Cu2CoBr4(101) surface (space group No. 121), film 4.9 angstroms in thickness / r2SCAN meta-GGA / surface energy per unit area 0.13 J/m^2